First-principles data

Task: estimate the DFT-PBEsol result for tetragonal TiNiSi2 in P4/mmm ((010) biaxial strain, ε = -0.75%).
Answer: electronic density of states near the Fermi level (within about 0.2 eV) 0.476 states/eV per atom and average Fermi velocity 4.218 10⁵ m/s